Calculated properties

formula; space group; system; theory; remark; result
fluorinated (-111)-oriented slab of monoclinic ZrO2 with 18.0 × 10¹⁴ fluorine atoms per cm²; -; "ligand transfer F* + SiCl4 → Cl* + SiFCl3, which hands Cl to a top Zr atom (originally bonded to 5 F and 3 O; already with 2 Cl in place of as many F), 1.33 nm² slab cell"; HSE06-D3(BJ)//r2SCAN+rVV10; "r2SCAN+rVV10 missed its lab check on barriers; a higher saddle may lie on the way; a lower path may exist; the saddle may be that of another motion; the starting surface has a lower form; the surface is metastable, as it has a lower form"; "E(TS) − E(adsorbed state) 1.76 eV; relative energy of the transition state, with the separated reactants as zero 1.13 eV; reverse barrier height referenced to the adsorbed products 1.35 eV; overall activation energy with desorption included, taken as the largest climb from any state to a later one 1.76 eV"
amorphous indium gallium zinc oxide with an atomic ratio of In:Ga:Zn = 3:1:1; -; "In atom (with a share of the trapped electrons; neighbours O at 2.09, 2.17, 2.26 and 2.31 Å; nearest metal In at 2.85 Å; 1.78 Å from the defect) at an O vacancy (charge 0; the missing O was bonded to 4 In; nearest metals In at 1.8 Å, In at 1.9 Å, In at 2.3 Å, In at 2.8 Å and Zn at 3.8 Å)"; HSE06 ΔSCF on r2SCAN geometries; "not checked against measurements; a learned potential made the glass; the structure isn't a minimum in HSE06; includes a lasting rearrangement of the glass"; In 3d BE shift vs. mean In BE of the defect-free film -0.12 eV
antipolar orthorhombic (Pbca) HfO2 with Y on 12.5% of the cation sites and compensating vacancies on 3.12% of the O sites, with the dopants clustered on neighbouring sites; -; σ = 0, Hf28Y4O62 supercell; r2SCAN+rVV10; not checked against measurements; energy relative to the polar o-phase (Pca2_1) -19.1 meV per formula unit
V_Ga near the interface of pseudomorphic Al0.5Ga0.5N on GaN(0001); -; 1.0 Å into the GaN from interface 1 (Ga-face (0001) GaN against Al0.5Ga0.5N), site bonded to 4 N; DFT (r2SCAN); "one site in one model; the defect moves or rebonds away from this site; a broken-symmetry spin state; the same calculation in HSE06 missed its lab check"; spacing of the (q/q−1) and (q+1/q) charge transition levels, U_eff = ε(q/q−1) − ε(q+1/q), at q = +1 0.17 eV
amorphous indium gallium zinc oxide with an atomic ratio of In:Ga:Zn = 5:1:6; -; "O atom (bonded to 2 In and 1 Zn; 2.85 Å from the defect) at interstitial H (charge -1; as H on metal; nearest metals Zn at 1.6 Å, In at 2.0 Å, In at 3.3 Å, In at 3.3 Å and Zn at 3.4 Å)"; HSE06 on r2SCAN geometries; "such values missed their lab check; a learned potential made the glass; usually not the lowest form at this charge; the sign means little, as η is near 1"; NQCC C_Q for ¹⁷O -3.17 MHz
MoTe2 (2H polytype, P63/mmc) containing 2.6×10²⁰ Sb atoms per cm³ on 1% of its Te lattice sites; -; layered bulk, neutral dopants in a periodic supercell, undoped r2SCAN+rVV10 lattice parameters, without SOC; TASK on r2SCAN+rVV10 geometries; "not checked against measurements; the mass is rough, as the band is strongly mixed"; doped-to-undoped band velocity ratio at the Fermi surface, corrected for supercell band folding 0.96
wurtzite GaN; P63mc; Al on Ga's site next to Li on Ga's site, charge -1, spin 1/2, about C1 symmetry, nucleus: N with 4 Ga at 1.95 to 1.96 Å, 2.99 Å from the atom with the most spin, the higher in isotropic coupling's size of 2 such; PBEsol on HSE06 geometries; -; "¹⁴N isotropic hyperfine coupling constant 3.12 MHz; nitrogen-14 anisotropic hyperfine parameter (A∥ − a)/2 2.61 MHz; CQ(¹⁴N) 0.23 MHz; integrated spin magnetization in the atom's Voronoi volume 0.049 electrons"
monoclinic Ga2O3; -; Ag on the Ga site, charge -1, spin 1/2, on the Ga site with 6 O at a mean 2.00 Å, about C1 symmetry, nucleus: O with 2 Ga at 1.81 to 1.90 Å and 1 Ag at 2.15 Å, 2.15 Å from the atom with the most spin; hybrid DFT (HSE06); -; "¹⁷O isotropic hyperfine coupling constant -46.3 MHz; electron–nuclear dipolar coupling constant T for ¹⁷O (A∥ = A_iso + 2T) -20.8 MHz; ¹⁷O quadrupolar coupling constant CQ 4.77 MHz; asymmetry of the EFG tensor 0.64; integrated spin magnetization in the atom's Voronoi volume 0.120 electrons; Ns↑ − Ns↓ in the atom's PAW sphere 0.006 electrons"
an O vacancy near the interface of HfO2 on Si(001); -; 6.5 Å into the amorphous HfO2 from interface 1, the upper (001) face of Si against HfO2, total charge +2, reaction: H in the O vacancy + H on a nearby anion → the vacancy + H2; hybrid DFT (HSE06); "one path at one site in one model; the end was held apart, and is no minimum; the H2 is bound to the site; not checked against measurements"; reaction energy 1.10 eV
Rh in place of one Ti atom in the top plane of the Si/Ti-terminated C54-TiSi2(131) surface; -; axes a < b < c; rev-vdW-DF2; -; "Rh height above the topmost atoms of the clean surface -0.42 Å; Rh offset from the lattice site 0.39 Å; nearest Rh–Si separation 2.44 Å; nearest Rh–Ti separation 2.84 Å; Bader net atomic charge Q(Rh) -0.91 e; max. host atom displacement 0.13 Å"
Si (Fd-3m) with Be on 0.781% of the Si sites (3.9×10²⁰ cm⁻³); -; periodic array of neutral dopants, at the undoped r2SCAN lattice, no spin-orbit coupling; HSE06 on r2SCAN geometries; not checked against measurements; "free holes per dopant 2; calculated band gap Eg of the undoped host 1.143 eV"
hydroxylated α-cristobalite SiO2(101) (single silanols, 4.9 OH/nm²); -; band of the C-H stretch of CH bonded to two C and Ru (5 modes per cell) at the reacting site before the step O-Ru(C5H5)* + H2O → O-Ru(OH)* + CpH (earlier: RuCp2 binds at O-H and loses Cp as CpH), 1.6 nm² per periodic cell; rev-vdW-DF2; not checked against measurements; per-cell infrared absorption intensity for light polarized normal to the surface 3.0 km/mol
AlSb; -; aluminum monovacancy (V_Al), in the q = -3 charge state; PBEsol (partly with r2SCAN force constants) + T-matrix; "not checked against measurements; the defect's scattering is probably a little low; a charged defect's resonance can depend on the cell's size; the change in the bonds probably reaches beyond the atoms calculated; from a small supercell, whose images affect the defect strongly; a lower structure may have been missed; this charge state may not be the stable one"; lowest resonance frequency of phonon scattering from scattering phase shifts, sharp and broad resonances alike 2.7 THz
(V_O + 2H) defect near the interface of HfO2 with the Ge(001) substrate; -; 0.4 Å inside the amorphous HfO2 layer from interface 1, the top (001) Ge face; hybrid DFT (HSE06); "one site in one model; the passivant doesn't stay bonded at the defect; not checked against measurements"; passivation reaction energy referenced to molecular H2 (EF at Ge mid-gap, negative = exothermic) -1.54 eV
Ti2AlN; P6_3/mmc; F bound to the Al vacancy, F neighboring 3 Ti, incl. Al vacancy formation, μ_F from HF with H2 as product, μ_Al from pure Al; DFT (r2SCAN); not checked against measurements; "solution energy E_sol excluding zero-point energy 1.42 eV; E_sol (with ZPE) 1.37 eV"
Si; Fd-3m; Si interstitial at the vacancy-type Frank partial, Burgers vector 1/3⟨111⟩, line along ⟨110⟩, fault plane (111), core structure: 5/7 ring, with every atom fourfold, one defect per 15.4 Å of line; dielectric-dependent r2SCAN hybrid on r2SCAN geometries; "the same calculation in r2SCAN missed its lab check; may include the metastable core's own relaxation"; binding energy to the dislocation (positive = attractive) for a mid-gap Fermi level, charge state 0 at the core and +2 in the bulk 2.93 eV
amorphous indium gallium zinc oxide with an atomic ratio of In:Ga:Zn = 3:2:1; -; "O atom (bonded to 2 Ga and 1 Zn; 3.59 Å from the defect) at interstitial H (charge -1; as a hydroxyl; nearest metals In at 2.5 Å, In at 2.6 Å, Ga at 2.6 Å, In at 2.6 Å and In at 2.8 Å)"; HSE06 on r2SCAN geometries; "such values missed their lab check; a learned potential made the glass; it may ionize in a larger cell; metals trap two of the electrons, and in HSE06 such forms are almost never as stable as charge +1"; NQCC C_Q for ¹⁷O 5.38 MHz
gaseous W(NMe2); -; name: (dimethylamido)tungsten; G0W0@ωB97X-D3(BJ)//ωB97X-D3(BJ); not checked against measurements; "IE of occupied level 7, numbered from the top with degenerate levels merged 13.7 eV; IE of occupied level 8, numbered from the top with degenerate levels merged 14.4 eV; IE of occupied level 9, numbered from the top with degenerate levels merged 15.7 eV; IE of occupied level 10, numbered from the top with degenerate levels merged 16.0 eV; IE of occupied level 11, numbered from the top with degenerate levels merged 16.4 eV; IE of occupied level 12, numbered from the top with degenerate levels merged 20.6 eV"
α-quartz GeO2; -; P on the Ge site paired with Y on the Ge site, charge +1, spin 1/2, about C1 symmetry, nucleus: P with 4 O at 1.49 to 1.56 Å, part of the defect, 3.65 Å from the atom with the most spin; hybrid DFT (HSE06); "a lower, rearranged state exists; the isotropic part lacks core polarization"; "isotropic component of the phosphorus-31 hyperfine tensor -0.54 MHz; dipolar ³¹P hyperfine coupling T (A∥ = A_iso + 2T) 0.60 MHz"
zero-bias MIM junction of FE Hf0.5Zr0.5O2(001) (Pca2_1) with W(110) on both sides; -; 8 cation planes thick, ordered alloy, bcc W strained to fit the film, abrupt single-domain model, polarization counted from cubic fluorite, with Ti in place of all the outermost cations at its top interface; PBEsol on r2SCAN+rVV10 geometries; "not checked against measurements; such voltages were far off in lab checks, mostly with the wrong sign"; Vbi at D = 0 (top electron barrier minus bottom) 0.14 V
clean iridium (111) surface; -; ordered monolayer of the carboxylic acid C8H8O2 (R-COOH → RCOO* + ½ H2, R = benzyl), coverage 3.93 molecules nm⁻², 2 per surface cell; BEEF-vdW on rev-vdW-DF2 geometries; "not checked against measurements; a thicker slab probably binds a little more strongly"; reaction energy per molecule relative to the uncoated surface and gas-phase molecules (negative = favorable) -0.78 eV
AlN; -; S on the N site paired with a missing Al atom, charge -1, spin 1/2, about C1 symmetry, nucleus: N with 4 Al at 1.88 to 1.90 Å, 2.89 Å from the atom with the most spin, the lower in isotropic coupling's size of 2 such; hybrid DFT (HSE06); -; "¹⁴N isotropic hyperfine coupling constant 3.70 MHz; nitrogen-14 anisotropic hyperfine parameter (A∥ − a)/2 1.83 MHz; CQ(¹⁴N) -0.04 MHz; integrated spin magnetization in the atom's Voronoi volume 0.031 electrons; Ns↑ − Ns↓ in the atom's PAW sphere 0.002 electrons; p-orbital spin population in the atom's PAW sphere 0.022 electrons"
GaP; F-43m; (111)[11-2] shear loading, all other σij = 0; DFT (r2SCAN); -; "E_strain at shear strain γ = 1.4% 0.6 meV atom⁻¹; E_strain at shear strain γ = 3.5% 3.6 meV atom⁻¹; E_strain at shear strain γ = 7% 13.9 meV atom⁻¹; E_strain at shear strain γ = 10.5% 30.2 meV atom⁻¹; E_strain at shear strain γ = 14% 51.8 meV atom⁻¹; E_strain at shear strain γ = 17.5% 77.9 meV atom⁻¹"
Rh(hfac)(CO)2(ads) → Rh(CF3C(O)CC(CF3)O)(CO)2(ads) + H(ads) on Rh(211) bearing 5.6 O atoms per square nanometre; -; 1.78 nm² cell, hfac: hexafluoroacetylacetonate; r2SCAN+rVV10//rev-vdW-DF2; "the same calculation in rev-vdW-DF2 missed its lab check on clean surfaces' barriers; the slab's lower magnetic state isn't used; it binds differently on the clean surface"; difference in gas-referenced transition-state energy between the covered and clean surfaces (covered − clean) 2.07 eV